InTe, sheet, bilayer, parallel stacking, Te over Te | DFT (LDA) | ionization energy 5.34 eV
WS2, sheet, bilayer, parallel stacking, S over S | r2SCAN+rVV10 | ionization energy 5.73 eV
MoS2, sheet, two layers, parallel, S over S | rev-vdW-DF2 | ionization energy 5.90 eV
PtSe2, sheet, bilayer, one layer rotated by 180°, Se over deeper-lying Se | DFT-HSE06 (remark: doubtful) | ionization energy 5.39 eV
MnBi2Te4, sheet, bilayer, parallel stacking, Te over Te | PBE+D3(BJ) | ionization energy 4.58 eV
InSe, sheet, 180°-twisted bilayer, Se-on-Se stacking | PBE+D3(BJ) | ionization energy 5.74 eV
GeBi2Te4, sheet | DFT-HSE06 (remark: doubtful) | ionization energy 4.78 eV
Bi2S3, sheet, bilayer, parallel stacking, S over S | HSE06+D3(BJ) | ionization energy 6.68 eV
Bi2Se2Te, sheet, two layers, parallel, Se over Te | DFT-r2SCAN | ionization energy 5.82 eV
SnS2, sheet, two layers, turned 180°, S over S | r2SCAN+rVV10 | ionization energy 7.06 eV
ordered In0.5Ga0.5Te, sheet | r2SCAN+D3(BJ) (remark: doubtful) | ionization energy 5.66 eV
Bi2SeTe2, sheet, double layer, interlayer rotation 180°, Te at the Se top site | r2SCAN+D3(BJ) (remark: doubtful) | ionization energy 6.02 eV
ordered InSe0.5S0.5, sheet, double layer, interlayer rotation 180°, Se at the In top site | DFT (LDA) (remark: doubtful) | ionization energy 6.24 eV
GaS, sheet | PBE+D3(BJ) | ionization energy 6.32 eV
SnZnTe2, sheet, parallel-stacked bilayer with Te in the hollow position | PBEsol+D3(BJ) (remark: doubtful) | ionization energy 5.69 eV
InGaSeTe, sheet, bilayer, parallel stacking, Se over Ga | PBE+D4 (remark: doubtful) | ionization energy 4.80 eV